Computed values

When neutral interstitial C (C_i) in Ru4Al3B2 (P4/mmm) (36-atom cell) is calculated with N12, the N(E) within ~0.4 eV of EF is 0.304 states/eV per atom.